Calculated properties

## KZnF3(100) deposited on tetragonal ZrO2(001)
r²SCAN+rVV10 results
work of separation per unit area: 1.22 J m-2
minimum interfacial distance: 1.86 Å
interfacial dipole: -0.739 eV

## RbCaF3(110) deposited on B2O3(10-11), coincidence cell 4
r²SCAN+rVV10 results
work of separation per unit area: 0.650 J m-2
minimum interfacial distance: 1.47 Å
interfacial dipole: -1.07 eV

## BaWO4(001) on an InGaAs2(001) [zincblende (100)] substrate
r²SCAN+rVV10 with HSE06 band edges results
valence band offset of BaWO4 with respect to InGaAs2: -4.37 eV
conduction band offset of BaWO4 with respect to InGaAs2: 1.28 eV

## Re(0001)–Ca-ended CaSnO3(010) (orthorhombic perovskite type) interface
r²SCAN+rVV10 with HSE06 band edges results
n-SBH: 0.373 eV

## KBr(100) on a SrSe(100) substrate
r²SCAN+rVV10 with HSE06 band edges results
valence band offset of KBr with respect to SrSe: -1.96 eV
conduction band offset of KBr with respect to SrSe: 0.621 eV

## Cmcm HfGe2(001) on P42/mnm ZnF2(100)
r²SCAN+rVV10 with HSE06 band edges results
remark: this method failed a lab check: a barrier's change between two metals on one substrate
n-SBH: 0.673 eV
p-SBH: 5.48 eV

## interface of AgTaO3 with CaSnO3, strained to SrZr0.25Ti0.75O3 (001)
a dielectric-dependent hybrid+SOC results
valence band offset of AgTaO3 with respect to CaSnO3: 1.32 eV
calculated band gap of AgTaO3: 3.28 eV
calculated band gap of CaSnO3: 4.97 eV

## Fm-3m AgBr(110) on I41/a SrAu2O4(110)
r²SCAN+rVV10 with HSE06 band edges results
valence band offset of AgBr with respect to SrAu2O4: 0.700 eV
conduction band offset of AgBr with respect to SrAu2O4: -0.484 eV

## AlN(11-20) deposited on SrCO3(101)
r²SCAN+rVV10 results
work of separation per unit area: 1.06 J m-2
minimum interfacial distance: 1.93 Å
interfacial dipole: 2.15 eV

## BiHf2O8Y in P2
DFT (PBEsol) results
shear modulus μ: 41 GPa
modulus of elasticity: 105 GPa

## Fm-3m Al(100) on Fd-3m ZnRh2O4(100)
r²SCAN+rVV10 with HSE06 band edges results
remark: this method failed a lab check: a barrier's change between two metals on one substrate
n-SBH: 1.16 eV
p-SBH: 1.78 eV

## Fe(110) deposited on BAs(110)
r²SCAN+rVV10 results
minimum interfacial distance: 2.01 Å
interfacial dipole: 0.309 eV

## CsGe9K3 in I4mm
G0W0 with spin-orbit coupling results
calculated energy gap: 2.05 eV

## bilayer As
r²SCAN+rVV10 results
separation energy per unit area: 0.211 J m-2
tangential stiffness: 10.1 GPa/nm
interlayer gap between outermost atomic planes: 3.37 Å

## a-Er0.6Sr0.4O1.3/GaN
r²SCAN with hybrid band edges results
remark: a learned potential made the glass; 4f levels left out
valence band discontinuity (barrier for holes from GaN into Er0.6Sr0.4O1.3): 0.662 eV

## Na/GaP(110) Schottky contact
r²SCAN with HSE06 band edges results
remark: this method failed a lab check: a barrier's change between two contacts on one III–V crystal; this method failed a lab check: a barrier's change between two nitrides or other such compounds on Si or Ge
n-SBH: 1.03 eV
p-SBH: 1.21 eV
observed: Na on GaP: Schottky barrier for holes 1.1 eV ((110) face, laterally homogeneous, image-force corrected, I/V)

## F-43m GaSb(110) on F-43m NbFeSb(110)
r²SCAN+rVV10 results
work of separation per unit area: 2.45 J m-2
minimum interfacial distance: 2.51 Å
interfacial dipole: -0.117 eV

## SiO2(101) [P41212] deposited on Se(10-10)
r²SCAN+rVV10 results
work of separation per unit area: 1.28 J m-2
minimum interfacial distance: 1.90 Å
interfacial dipole: 2.11 eV

## WSi2 on BAs(110)
r²SCAN with HSE06 band edges results
remark: this method failed a lab check: a barrier's change between two contacts on one III–V crystal; this method failed a lab check: a barrier's change between two nitrides or other such compounds on Si or Ge
n-SBH: 1.51 eV
p-SBH: 0.253 eV

## BiIn15Mg9N32Sn7 in Cm, (310) facet
DFT (r2SCAN) results
γ_surf: 1.52 J m-2

## interface of SrTiO3 with SrZr0.5Sn0.5O3, strained to GdScO3 (001)
a dielectric-dependent hybrid+SOC results
valence band offset of SrTiO3 with respect to SrZr0.5Sn0.5O3: 1.02 eV
calculated band gap of SrTiO3: 3.40 eV
calculated band gap of SrZr0.5Sn0.5O3: 6.88 eV

## Be2HfNi4Si2 in P4/mmm, (103) facet, spin-paired calculation
DFT (r2SCAN) results
γ_surf: 2.22 J m-2

## Fm-3m NaF(100) on Pmn21 Te2SO7(010)
r²SCAN+rVV10 with HSE06 band edges results
valence band offset of NaF with respect to Te2SO7: 0.730 eV
conduction band offset of NaF with respect to Te2SO7: 4.74 eV

## Y3Ge4(001)/AlN(10-10), coincidence cell 2
r²SCAN+rVV10 with HSE06 band edges results
remark: this method failed a lab check: a barrier's change between two metals on one substrate
n-SBH: 2.56 eV
p-SBH: 3.08 eV

## Lu(10-10) deposited on LiCl(100)
r²SCAN+rVV10 results
remark: this method failed a lab check: work of separation
work of separation per unit area: 0.561 J m-2

## Ru6Si5Ti in Cmmm
DFT (r2SCAN) results
net magnetic moment μ: 0.00 Bohr magnetons per atom

## interface of Al0.8125Ga0.1875As0.8125Sb0.1875 with MgS, strained to GaAs (110)
HSE06+SOC results
remark: this method failed a lab check: barrier for electrons
conduction band offset of MgS with respect to Al0.8125Ga0.1875As0.8125Sb0.1875: 0.305 eV

## Gd/InAs(001) Schottky contact
DFT (r2SCAN) results
interface energy per unit area: -3.59 J m-2

## TiSe2(0001) deposited on hexagonal GaN(10-10)
r²SCAN+rVV10 results
minimum interfacial distance: 2.56 Å
interfacial dipole: 0.148 eV

## a-Y0.6Ge0.4O1.7/4H-SiC
r²SCAN with hybrid band edges results
remark: a learned potential made the glass; this method failed a lab check: barrier for electrons
conduction band discontinuity (Y0.6Ge0.4O1.7 minus 4H-SiC): 0.423 eV

## SrS(100) deposited on tetragonal GeO2(100), coincidence cell 3
r²SCAN+rVV10 results
work of separation per unit area: 0.357 J m-2
minimum interfacial distance: 3.03 Å
interfacial dipole: -0.877 eV

## interface of CdTe with Cd0.125Mg0.875Te, strained to CdTe (001)
HSE06+SOC results
conduction band offset of Cd0.125Mg0.875Te with respect to CdTe: 0.810 eV
valence band offset of CdTe with respect to Cd0.125Mg0.875Te: 0.563 eV
calculated band gap of CdTe: 1.27 eV
calculated band gap of Cd0.125Mg0.875Te: 2.64 eV